Computed values

| formula | case | method | remark | result |
|---|---|---|---|---|
| amorphous SiO2 with 4.1 OH per nm² | O atom (in O2S; bonded to S) of reacted SO2 (inserted into a surface Si-O bond), coverage 0.69 per nm² | r2SCAN ΔSCF on r2SCAN+rVV10 geometries | its lab check passed, but had no case like this; one small patch, and a learned potential made the glass; the surface is metastable, as it has a lower form; other products may be lower | O 1s core ionization energy (relative to the vacuum level of the surface with no adsorbate, calibrated using one experimental peak) 538.19 eV; ΔBE(O 1s) vs. the substrate peak -0.01 eV; initial-state part of BE(O 1s) − BE(substrate O 1s) 0.17 eV; final-state contribution to the O 1s core-level shift relative to the substrate peak -0.18 eV |
| low-density a-InGaZnO₄ (ρ = 5.24 g/cm³) | Zn atom (bonded to 4 O; 3.06 Å from the defect) at interstitial H (charge -1; as H on metal; nearest metals Zn at 1.6 Å, Zn at 2.6 Å, Ga at 2.7 Å, Zn at 3.1 Å and In at 3.1 Å) | r2SCAN | not checked against measurements; a learned potential made the glass; usually not the lowest form at this charge; without the cell's charged background, about 0.2 eV higher per unit of positive charge; with the core hole its sign may differ | initial-state Zn 1s binding energy relative to the average for zinc in the defect-free film -0.32 eV; initial-state Zn 1s core-level binding energy shift relative to the same atom in the defect-free structure -0.02 eV |
| Co–W pair (neutral atoms, isolated) | lowest electronic state found, classical scattering, repulsive part of the potential, vs. center-of-mass energy | scalar-relativistic CCSD(T) | not checked against measurements | momentum-transfer cross section at 100 eV 3.89 Å²; momentum-transfer cross section at 300 eV 2.60 Å² |
| electron-impact ion-pair formation from gas-phase MoO₂Cl₂ giving MoOCl₂⁺ and O⁻ | - | CCSD(T)//ωB97X-D3(BJ) | not checked against measurements; some of this molecule's thresholds have a large triples correction | thermochemical onset at 0 K 13.97 eV |
| interstitial O₂ in a-InGaZnO with In:Ga:Zn = 3:1:1 | void-adjacent site, q = 0 geometry: triplet O₂, d(O–In) = 2.59 Å, no metal bond on the second O, EF = E_CBM, referenced to gas-phase O₂ | HSE06 (relaxed in HSE06) | a learned potential made the glass; not checked against measurements, and a related check on crystals missed; without dispersion; one site in one model | E_f (q = 0) 1.23 eV |
| a-InZnO (In:Zn = 1:5) | Zn atom (bonded to 4 O; 3.39 Å from the defect) at interstitial H (charge +1; as a hydroxyl; nearest metals Zn at 2.5 Å, Zn at 2.5 Å, Zn at 2.6 Å, Zn at 2.7 Å and Zn at 2.8 Å) | r2SCAN | such values missed their lab check; a learned potential made the glass; includes a lasting rearrangement of the glass | ⁶⁷Zn quadrupole coupling constant (C_Q) -16.2 MHz; EFG tensor asymmetry 0.82 |
| the reaction CH2CH(CH)O* + O* → CH2CH(C)O* + OH* on Rh(211) | - | harmonic transition-state theory on optB88-vdW//rev-vdW-DF2 | the same calculation in rev-vdW-DF2 missed its lab check on barriers | log10(kf/s⁻¹) at 200 °C, per site at unit coverages -0.6; log10(kf/s⁻¹) at 300 °C, per site at unit coverages 1.8; log10(kf/s⁻¹) at 400 °C, per site at unit coverages 3.5; log10 of the site-normalized backward rate constant in s⁻¹ at unit coverages, 300 °C -3.1 |
| reaction CO* → C* + O* on N-terminated ε-TaN(10-11) | - | rev-vdW-DF2 | not checked against measurements | ΔE_rxn (species adsorbed separately) -1.32 eV |